When amorphous HfAlSrON (22.2 at.% Hf, 14.3 at.% Al, 5.5 at.% Sr, 31.3 at.% O and 26.7 at.% N) is calculated with r²SCAN+rVV10 (remark: a learned potential made the glass), the κ_min (Cahill-Pohl, 300 K) is 0.94 W/m-K, the high-temperature limit of the Cahill-Pohl minimum thermal conductivity is 1.0 W/m-K, the longitudinal wave velocity is 5.12 km s⁻¹ and the transverse speed of sound is 2.74 km s⁻¹.

We ran r²SCAN+rVV10 on amorphous Hf54Ti46 oxide (remark: a learned potential made the glass) and found that its κ_min (Cahill-Pohl, 300 K) is 0.99 W/m-K, its high-temperature limit of the Cahill-Pohl minimum thermal conductivity is 1.1 W/m-K, its longitudinal wave velocity is 5.14 km s⁻¹ and its transverse speed of sound is 2.64 km s⁻¹.

When amorphous AlMgO (atomic ratio Al:Mg:O = 28.6:14.3:57.1) is calculated with r²SCAN+rVV10 (remark: a learned potential made the glass), the κ_min (Cahill-Pohl, 300 K) is 1.4 W/m-K, the high-temperature limit of the Cahill-Pohl minimum thermal conductivity is 1.8 W/m-K, the longitudinal wave velocity is 7.74 km s⁻¹ and the transverse speed of sound is 4.27 km s⁻¹.

We ran r²SCAN+rVV10 on amorphous C52Si25H23 at 2.574 g/cm³ (remark: a learned potential made the glass) and found that its κ_min (Cahill-Pohl, 300 K) is 1.8 W/m-K, its high-temperature limit of the Cahill-Pohl minimum thermal conductivity is 2.9 W/m-K, its longitudinal wave velocity is 10.3 km s⁻¹ and its transverse speed of sound is 5.93 km s⁻¹.

When amorphous Ge8S65Te27 is calculated with r²SCAN+rVV10 (remark: a learned potential made the glass; its conductivities tend to be high), the κ_min (Cahill-Pohl, 300 K) is 0.28 W/m-K, the high-temperature limit of the Cahill-Pohl minimum thermal conductivity is 0.28 W/m-K, the longitudinal wave velocity is 2.34 km s⁻¹ and the transverse speed of sound is 1.23 km s⁻¹.

When amorphous silicon yttrium oxide (Y/(Si+Y) = 0.1) is calculated with r²SCAN+rVV10 (remark: a learned potential made the glass; the cells have voids), the κ_min (Cahill-Pohl, 300 K) is 0.95 W/m-K, the high-temperature limit of the Cahill-Pohl minimum thermal conductivity is 1.1 W/m-K, the longitudinal wave velocity is 5.43 km s⁻¹ and the transverse speed of sound is 3.16 km s⁻¹.

We ran r²SCAN+rVV10 on amorphous AlHfON (22.7 at.% Al, 18.6 at.% Hf, 34.1 at.% O and 24.7 at.% N) (remark: a learned potential made the glass) and found that its κ_min (Cahill-Pohl, 300 K) is 1.1 W/m-K, its high-temperature limit of the Cahill-Pohl minimum thermal conductivity is 1.3 W/m-K, its longitudinal wave velocity is 5.74 km s⁻¹ and its transverse speed of sound is 3.09 km s⁻¹.

We ran r²SCAN+rVV10 on amorphous SiAlON (32.9 at.% Si, 9.3 at.% Al, 13.9 at.% O and 43.9 at.% N) (remark: a learned potential made the glass) and found that its κ_min (Cahill-Pohl, 300 K) is 1.5 W/m-K, its high-temperature limit of the Cahill-Pohl minimum thermal conductivity is 2.3 W/m-K, its longitudinal wave velocity is 9.38 km s⁻¹ and its transverse speed of sound is 5.46 km s⁻¹.

We ran r²SCAN+rVV10 on amorphous hafnium strontium oxide (Sr/(Hf+Sr) = 0.43) (remark: a learned potential made the glass) and found that its κ_min (Cahill-Pohl, 300 K) is 0.76 W/m-K, its high-temperature limit of the Cahill-Pohl minimum thermal conductivity is 0.82 W/m-K, its longitudinal wave velocity is 4.32 km s⁻¹ and its transverse speed of sound is 2.28 km s⁻¹.

We ran r²SCAN+rVV10 on amorphous Hf-Te-O (cation ratio Hf:Te = 10:90) (remark: a learned potential made the glass) and found that its κ_min (Cahill-Pohl, 300 K) is 0.59 W/m-K, its high-temperature limit of the Cahill-Pohl minimum thermal conductivity is 0.62 W/m-K, its longitudinal wave velocity is 3.27 km s⁻¹ and its transverse speed of sound is 1.83 km s⁻¹.

We ran r²SCAN+rVV10 on amorphous Si–O–H (71 at.% Si, 10 at.% O and 19 at.% H, 2.207 g/cc) (remark: a learned potential made the glass) and found that its κ_min (Cahill-Pohl, 300 K) is 1.1 W/m-K, its high-temperature limit of the Cahill-Pohl minimum thermal conductivity is 1.3 W/m-K, its longitudinal wave velocity is 7.12 km s⁻¹ and its transverse speed of sound is 4.11 km s⁻¹.

When amorphous Ti69Bi31 oxide is calculated with r²SCAN+rVV10 (remark: a learned potential made the glass), the κ_min (Cahill-Pohl, 300 K) is 0.88 W/m-K, the high-temperature limit of the Cahill-Pohl minimum thermal conductivity is 0.97 W/m-K, the longitudinal wave velocity is 4.61 km s⁻¹ and the transverse speed of sound is 2.47 km s⁻¹.